formula & system & theory & remark & result \\
\hline
the second intermediate in the aqueous cleavage of the Ta-O bond of TaO(OH)2-OTaO(OH)2 (a cluster model of Ta2O5) by HF2⁻ & 1 further explicit water, etchant at 1 mol/L, a path on which the metal first binds the new group; at this point: with the bond whole and a new group other than water on the metal & ωB97M-V/SMD//B3LYP-D4 & - & Ta-O Wiberg bond order (bond to the leaving group) 1.02; intrinsic atomic orbital partial charge on the central tantalum atom 2.05 e; partial charge on the leaving oxygen from intrinsic atomic orbital analysis -0.83 e \\
an adatom of Ni on free-standing monolayer SnS (puckered) & - & dielectric-dependent range-separated hybrid r2SCAN & the same atoms are lower as another defect; an unsure charge correction; such values missed their lab check & (+2/+1) level relative to the valence band maximum 0.48 eV; (+2/+1) level's depth below the conduction band minimum 2.61 eV; (+2/+1) charge transition level relative to the vacuum level -5.20 eV \\
gas-phase abstraction reaction of Cl atoms with IrH(PF$_3$)$_4$ to give Ir(PF$_3$)$_4$ and HCl & - & ωB97M-V//ωB97X-D3(BJ) & this method missed its lab check on transition metals' reaction enthalpies; strong spin-orbit coupling is left out & ΔH$_r$(T = 298 K) -79.6 kJ mol⁻¹; Gibbs free energy of reaction at 100 °C and 1 bar -89.9 kJ mol⁻¹; Gibbs free energy of reaction at 200 °C and 1 bar -92.5 kJ mol⁻¹; Gibbs free energy of reaction at 300 °C and 1 bar -95.0 kJ mol⁻¹; Gibbs free energy of reaction at 400 °C and 1 bar -97.4 kJ mol⁻¹ \\
amorphous In-Ga-Zn oxide (In:Ga:Zn = 2:3:1) & Ga atom (bonded to 4 O; 3.45 Å from the defect) at interstitial H (charge -1; as a hydroxyl; nearest metals Ga at 2.4 Å, Ga at 2.5 Å, In at 2.6 Å, Ga at 2.7 Å and In at 2.9 Å) & HSE06 on r2SCAN geometries & such values missed their lab check; a learned potential made the glass; it may ionize in a larger cell; metals trap two of the electrons, and in HSE06 such forms are almost never as stable as charge +1 & ⁷¹Ga quadrupolar coupling constant C_Q -10.7 MHz \\
4H-SiC (0001) bearing a single OH on each uppermost Si atom & ordered monolayer of the silanetriol C7H10O3Si (O-H* + R-Si(OH)3 → O-Si(OH)2R* + H2O, R = benzyl) & r2SCAN+rVV10 on rev-vdW-DF2 geometries & not checked against measurements; on the hexagonally stacked one of this polytype's two terraces; the silanes aren't cross-linked; a small difference, which magnifies errors & ΔE per added molecule (3.49 → 4.07 molecules/nm², ΔE < 0 favorable) -0.2 eV; ΔE per added molecule (4.07 → 4.88 molecules/nm², ΔE < 0 favorable) 3.3 eV \\
an extra Y atom in amorphous Ti35Al15N50 & relaxed from the largest voids, mean over sites & PBEsol on r2SCAN geometries & not checked against measurements; a learned potential made the glass; the glass settled further at some sites & solution energy relative to bulk Y -1.68 eV \\
reaction Ru(EtCp)(dmpd)(g) + 25 H2O(g) → Ru(s) + 11 CO2(g) + 3 CO(g) + 35 H2(g) & dmpd: 2,4-dimethylpentadienyl & ωB97M-V with measured sublimation enthalpies & this method missed its lab check & reaction enthalpy at 298 K 13.53 eV \\
gas-phase silylation reaction SnCl$_2$ + SiHCl$_3$ → Sn(SiCl$_3$)Cl + HCl & - & ωB97X-D3(BJ) & - & Sn-Si bond length in the first product (bond formed by the reaction) 2.61 angstrom; BO_Mayer(Sn–Si) of the new bond in product 1 0.89; partial atomic charge (Hirshfeld) on Sn in product 1 0.38 e; d(H–Cl) of the new bond in the second product 1.28 angstrom; H-Cl Mayer BO (bond formed, product 2) 0.99 \\